Calculated properties

The (1 0 0) face of InBi (P4/nmm) (9.8 Å thin film) was studied in DFT (LDA) (remark: doubtful: it includes the strain energy of another functional's geometry), where its surface energy equals 0.56 J/m2.